Calculations on the (11-20) surface of Mg2Pd3Sb (space group P-3m1) (9.1 Å film) with mBEEF yield a computed VBM–CBM gap of 0.00 eV.